Computed values

With PBEsol, we obtain for NiZrF6 (space group Fm-3m) (+1.5% biaxial strain in the (001) plane, other dimensions held) (remark: without LO-TO splitting) a highest phonon wavenumber at q = 0 (without LO–TO splitting) of 632 cm⁻¹.